Simulation summary

Q: What does r2SCAN give for indium vanadate-III?
A: The Frohlich mass (hole) is 1.5 m_0 and the electron effective mass in the Fröhlich model is 3.5 m_0.

Task: estimate the r2SCAN result for 2H-tungsten diselenide.
Answer: Frohlich mass (hole) 0.83 m_0 and electron effective mass in the Fröhlich model 0.50 m_0

Q: What does r2SCAN give for Al3GaSb4 (No. 215)?
A: The Frohlich mass (hole) is 0.39 m_0 and the electron effective mass in the Fröhlich model is 0.13 m_0.

Task: estimate the r2SCAN result for ZnTa2O6 (P42/mnm).
Answer: Frohlich mass (hole) 2.0 m_0 and electron effective mass in the Fröhlich model 2.6 m_0

Task: estimate the r2SCAN result for HgAg2GeTeS3 (No. 8).
Answer: Frohlich mass (hole) 0.88 m_0 and electron effective mass in the Fröhlich model 0.11 m_0

Q: What does r2SCAN give for CaWO4 (I41/a)?
A: The Frohlich mass (hole) is 3.1 m_0 and the electron effective mass in the Fröhlich model is 3.7 m_0.

Q: What does r2SCAN give for hexagonal zinc telluride (No. 186)?
A: The Frohlich mass (hole) is 0.55 m_0 and the electron effective mass in the Fröhlich model is 0.12 m_0.

Q: What does r2SCAN give for Cd4TeSe3 (No. 215)?
A: The Frohlich mass (hole) is 0.63 m_0 and the electron effective mass in the Fröhlich model is 0.092 m_0.

Q: What does r2SCAN give for alpha-tin selenide (No. 62)?
A: The Frohlich mass (hole) is 0.36 m_0 and the electron effective mass in the Fröhlich model is 0.24 m_0.

Q: What does r2SCAN give for Al4SbAs3 (No. 215)?
A: The Frohlich mass (hole) is 0.53 m_0 and the electron effective mass in the Fröhlich model is 0.21 m_0.

Task: estimate the r2SCAN result for InMgF5 (No. 15).
Answer: Frohlich mass (hole) 4.6 m_0 and electron effective mass in the Fröhlich model 0.58 m_0

Task: estimate the r2SCAN result for Cu3Ag3P2S8 (No. 1).
Answer: Frohlich mass (hole) 0.88 m_0 and electron effective mass in the Fröhlich model 0.25 m_0

Task: estimate the r2SCAN result for ZnMgTe2 (No. 122).
Answer: Frohlich mass (hole) 0.70 m_0 and electron effective mass in the Fröhlich model 0.16 m_0

Q: What does r2SCAN give for Sc3YO6 (No. 11)?
A: The Frohlich mass (hole) is 1.6 m_0 and the electron effective mass in the Fröhlich model is 1.1 m_0.

Task: estimate the r2SCAN result for half-Heusler YNiBi (F-43m).
Answer: Frohlich mass (hole) 0.28 m_0 and electron effective mass in the Fröhlich model 0.93 m_0

Q: What does r2SCAN give for Ag3P11 (No. 8)?
A: The Frohlich mass (hole) is 0.39 m_0 and the electron effective mass in the Fröhlich model is 0.56 m_0.

Q: What does r2SCAN give for Cu2CdSiTeS3 (Cm)?
A: The Frohlich mass (hole) is 1.0 m_0 and the electron effective mass in the Fröhlich model is 0.20 m_0.

Q: What does r2SCAN give for SrAl2Se4 (Cccm)?
A: The Frohlich mass (hole) is 0.89 m_0 and the electron effective mass in the Fröhlich model is 0.58 m_0.

Task: estimate the r2SCAN result for CuSm2CsSe4 (No. 63).
Answer: Frohlich mass (hole) 0.71 m_0 and electron effective mass in the Fröhlich model 0.68 m_0

Q: What does r2SCAN give for wurtzite-stannite CZTS?
A: The Frohlich mass (hole) is 0.83 m_0 and the electron effective mass in the Fröhlich model is 0.13 m_0.